formula & symmetry & method & remark & mixing energy relative to BaScCuTe3 and BaScCuSe3 in the Cmcm structure [meV atom⁻¹] \\
\hline
monoclinic ordered BaScCuTe1.5Se1.5 & Cm & B3PW91 & doubtful: it includes the strain energy of another functional's geometry & 23.06 \\